DFT results

Crystal; Symmetry; Case; Theory; Result; lab value
CrSi; Pm-3m; no spin; PBE; "density 5.63 g cm⁻³; cohesive energy 4.36 eV/atom; electronic DOS g(EF) 1.91 per eV per atom"; CrSi (B20, P213): density = 5.38 g/cm³
CaSc3NiSi5; Pmmn; -; r2SCAN; "density 3.54 g cm⁻³; energy relative to competing phases 23 meV atom⁻¹; cohesive energy 4.97 eV/atom; electronic DOS g(EF) 0.47 per eV per atom"; -
CrO2; C2/m; -; r2SCAN; "density 4.79 g cm⁻³; energy relative to competing phases 32 meV atom⁻¹; cohesive energy 5.21 eV/atom; electronic DOS g(EF) 0.19 per eV per atom"; "CrO2 (P42/mnm): cohesive energy = 5.16 eV per atom; CrO2 (tetragonal, P42/mnm): density = 4.89 g/cm³ (298 K)"
K3NaFeCl6; P2_1/m; -; r²SCAN+U; "density 1.46 g cm⁻³; energy relative to competing phases 100 meV atom⁻¹"; K3NaFeCl6 (rinneite, R-3c): density = 2.35 g/cm³ (specific gravity)
Ba4FeO5; Pmmm; -; r²SCAN+U+rVV10; "density 6.04 g cm⁻³; energy relative to competing phases 31 meV atom⁻¹"; -
KV3O6; P1; -; r²SCAN+U; "density 3.33 g cm⁻³; energy relative to competing phases 66 meV atom⁻¹"; -
LiBH4; F-43m; -; r2SCAN; "density 0.73 g cm⁻³; energy relative to competing phases 64 meV atom⁻¹; cohesive energy 3.16 eV/atom"; LiBH4 (Pnma): density = 0.666 g/cm³
CaTaN2; R-3m; -; r2SCAN; "density 8.61 g cm⁻³; energy relative to competing phases 14 meV atom⁻¹; electronic DOS g(EF) 0.31 per eV per atom"; -
Ba2AgBSe4; Fddd; -; r²SCAN+rVV10; "density 5.45 g cm⁻³; energy relative to competing phases 109 meV atom⁻¹; cohesive energy 4.31 eV/atom"; -
BaMn2As2O; P4/mmm; -; r2SCAN; "density 6.03 g cm⁻³; energy relative to competing phases 82 meV atom⁻¹; cohesive energy 4.10 eV/atom; electronic DOS g(EF) 0.31 per eV per atom"; -
CeTa4B4; Immm; -; PBE; "density 12.47 g cm⁻³; energy relative to competing phases 165 meV atom⁻¹; cohesive energy 7.44 eV/atom; electronic DOS g(EF) 0.78 per eV per atom"; -
Li3MgCd2P3; C2/m; -; r2SCAN; "density 3.57 g cm⁻³; cohesive energy 2.73 eV/atom"; -